Simulation summary

Compound	Case	Theory	Remark	Result
Ta(110) (clean surface)	Si atom (in SiH3; bonded to 3 H, and to 3 Ta of the surface) of the adsorbed product of the step SiH4 → SiH3* + H*, 0.81 nm⁻² coverage	r2SCAN+rVV10	the product may have lower forms	shortest bond length Si-H 1.49 Å; longest bond length Si-H 1.67 Å; shortest bond length Si-Ta (to the surface) 2.60 Å; longest bond length Si-Ta (to the surface) 2.63 Å; height above the adsorbate-free surface's top heavy atom 1.9 Å
Si0.5Ge0.5(100)-(2×1), with one H on each dimer atom	surface Si atom (bonded to 2 H and 2 Si; 0.1 Å below the adsorbate-free surface's top heavy atom) beside intact adsorbed CH2, coverage 0.82 per nm²	r2SCAN+rVV10	one random arrangement of the alloy; partly dissociated, with a bond stretched by over 18%; at best metastable, as a reacted form is lower; a bond of the surface opens	shortest bond length Si-H 1.49 Å; longest bond length Si-H 1.58 Å; shortest bond length Si-Si 2.34 Å; longest bond length Si-Si 2.36 Å